Ti2Ge3Si (space group Pmma); r2SCAN meta-GGA; average linear thermal expansion coefficient at 1000 K 11.9 ppm/°C; average linear thermal expansion coefficient at 1300 K 12.0 ppm/°C